At the r2SCAN level, a neutral hydrogen interstitial defect (H_i) in tetragonal BaPt2Zn2 (space group No. 139) (25-atom simulation cell) shows a largest displacement magnitude among host-lattice atoms of 0.414 Å.
At the r2SCAN level, the neutral zirconium self-interstitial (Zr_i) in tetragonal Zr2Ir3PtSi4 (space group No. 115) (30-atom simulation cell) shows a largest displacement magnitude among host-lattice atoms of 0.992 Å.
At the r2SCAN level, a neutral hydrogen interstitial defect (H_i) in cubic Na16Ba6N (space group No. 229) (46-atom simulation cell) shows a largest displacement magnitude among host-lattice atoms of 0.246 Å.
According to r2SCAN, the neutral lanthanum self-interstitial (La_i) in tetragonal LaZrGe (space group No. 129) (24-atom simulation cell) has a largest displacement magnitude among host-lattice atoms of 0.376 Å.
According to r2SCAN, the neutral germanium self-interstitial (Ge_i) in rhombohedral Ge3Si (space group No. 148) (64-atom simulation cell) (remark: doubtful: the cell, or its vacuum, may be too small for this result) has a largest displacement magnitude among host-lattice atoms of 0.562 Å.
According to r2SCAN, a neutral Ba interstitial in Ba2SrBr6 (space group P31m) (27-atom cell) (remark: doubtful: the result may have an error that comes from the set-up or the analysis) has a largest displacement magnitude among host-lattice atoms of 1.206 Å.
According to r2SCAN+D3(BJ), the neutral sulfur self-interstitial (S_i) in monoclinic TiSnTaS6 (space group No. 8) (27-atom simulation cell) has a largest displacement magnitude among host-lattice atoms of 0.752 Å.
At the r2SCAN level, a neutral Li interstitial in SrZrGeO5 (space group C2/c) (32-atom cell) shows a largest displacement magnitude among host-lattice atoms of 0.408 Å.
According to r2SCAN+rVV10, a neutral tantalum-on-tellurium antisite (Ta_Te) (site 3 of 4) in trigonal Ta2WSe2Te4 (space group No. 156) (36-atom simulation cell) has a largest displacement magnitude among host-lattice atoms of 0.213 Å.
According to r2SCAN, a neutral gold-on-strontium antisite (Au_Sr) in tetragonal Sr2CoAuN (space group No. 123) (30-atom simulation cell) has a largest displacement magnitude among host-lattice atoms of 0.211 Å.
According to r2SCAN, the neutral germanium self-interstitial (Ge_i) in monoclinic Ba2Pt6SnGe (space group No. 12) (30-atom simulation cell) (remark: doubtful: a reported test of magnetic order or of stability may not show what is said of it) has a largest displacement magnitude among host-lattice atoms of 1.700 Å.
At the r2SCAN+rVV10 level, the neutral sulfur self-interstitial (S_i) in hexagonal Mo2STe3 (space group No. 187) (48-atom simulation cell) (remark: doubtful: the cells may differ in a second way, such as a distortion that only some of them made, so their differences needn't come from the stated change) shows a largest displacement magnitude among host-lattice atoms of 1.606 Å.
At the r2SCAN level, the neutral phosphorus self-interstitial (P_i) in monoclinic In3Ga2Al3P8 (space group No. 6) (32-atom simulation cell) shows a largest displacement magnitude among host-lattice atoms of 0.944 Å.
According to r2SCAN, the neutral carbon self-interstitial (C_i) in trigonal Hf5VC2N4 (space group No. 156) (48-atom simulation cell) has a largest displacement magnitude among host-lattice atoms of 1.266 Å.
According to PBEsol, a neutral hydrogen interstitial defect (H_i) in L12 uranium trialuminide (32-atom simulation cell) has a largest displacement magnitude among host-lattice atoms of 0.064 Å.
According to r2SCAN, a neutral hydrogen interstitial defect (H_i) in trigonal SrCu2GeS4 (space group No. 154) (24-atom simulation cell) has a largest displacement magnitude among host-lattice atoms of 1.018 Å.
At the r2SCAN level, a neutral H interstitial in CsCl2 (space group I4/mmm) (30-atom cell) shows a largest displacement magnitude among host-lattice atoms of 0.031 Å.
At the HSE06 level, the neutral fluorine self-interstitial (F_i) in triclinic AlSeO4F (space group No. 2) (28-atom simulation cell) shows a largest displacement magnitude among host-lattice atoms of 0.635 Å.
At the HSE06 level, a neutral oxygen interstitial defect (O_i) in monoclinic ScGa4Al3N8 (space group No. 8) (32-atom simulation cell) shows a largest displacement magnitude among host-lattice atoms of 0.688 Å.
According to r2SCAN, the neutral gallium self-interstitial (Ga_i) in monoclinic InGaAl3P5 (space group No. 8) (30-atom simulation cell) has a largest displacement magnitude among host-lattice atoms of 0.370 Å.
At the PBEsol level, the neutral yttrium self-interstitial (Y_i) in rhombohedral RbYIn2Cl6 (space group No. 146) (30-atom simulation cell) shows a largest displacement magnitude among host-lattice atoms of 2.357 Å.
According to PBEsol, a neutral F interstitial in RbSbTe2 (space group R3m) (28-atom cell) has a largest displacement magnitude among host-lattice atoms of 0.086 Å.
According to r2SCAN, the neutral oxygen self-interstitial (O_i) in orthorhombic VNbO4 (space group No. 51) (24-atom simulation cell) has a largest displacement magnitude among host-lattice atoms of 0.500 Å.
At the r2SCAN level, a neutral copper interstitial defect (Cu_i) in trigonal CsKZn2As2 (space group No. 164) (24-atom simulation cell) shows a largest displacement magnitude among host-lattice atoms of 0.357 Å.
At the r2SCAN level, a neutral fluorine interstitial defect (F_i) in monoclinic Al5NAs4 (space group No. 8) (30-atom simulation cell) (remark: doubtful: a reported test of magnetic order or of stability may not show what is said of it) shows a largest displacement magnitude among host-lattice atoms of 0.848 Å.
At the r2SCAN level, the neutral gallium self-interstitial (Ga_i) in tetragonal Zr4FeGa (space group No. 124) (24-atom simulation cell) shows a largest displacement magnitude among host-lattice atoms of 2.701 Å.
According to r2SCAN, the neutral silver self-interstitial (Ag_i) in tetragonal Ba2MgAg2 (space group No. 127) (30-atom simulation cell) has a largest displacement magnitude among host-lattice atoms of 0.307 Å.
At the r2SCAN level, a neutral As vacancy in Ga3AsSb2 (space group Pmm2) (24-atom cell) shows a largest displacement magnitude among host-lattice atoms of 2.630 Å.
At the r2SCAN level, a neutral vacant nitrogen site (Va_N) in orthorhombic LaHfNO2 (space group No. 24) (30-atom simulation cell) shows a largest displacement magnitude among host-lattice atoms of 0.204 Å.
At the r2SCAN level, a neutral vacant oxygen site (Va_O) (next to 1 Ir) in rhombohedral LiIrBi2O6 (space group No. 146) (30-atom simulation cell) shows a largest displacement magnitude among host-lattice atoms of 0.262 Å.
At the r2SCAN level, a neutral oxygen interstitial defect (O_i) in rhombohedral SrAsH (space group No. 160) (48-atom simulation cell) shows a largest displacement magnitude among host-lattice atoms of 1.667 Å.
According to r2SCAN, a neutral Zr interstitial in NaCuZr2F11 (space group P-1) (30-atom cell) has a largest displacement magnitude among host-lattice atoms of 3.067 Å.